freestanding (001)-oriented tetragonal ZrO2 (P42/nmc) thin film with a thickness of 4 cation layers, indexed using lattice constants 3.6 × 3.6 × 5.2 Å, uncoated, variable-cell relaxation in plane, as-cut area basis; one-shot HSE06 on r²SCAN+rVV10 orbitals and geometries (remark: not checked against measurements; the film left that phase as it relaxed, and what it became depends on the search); surface excess energy per unit area relative to the parent crystal, averaged over both sides 0.783 J/m²; total energy relative to the bulk m-phase (P21/c) 412.4 meV per cation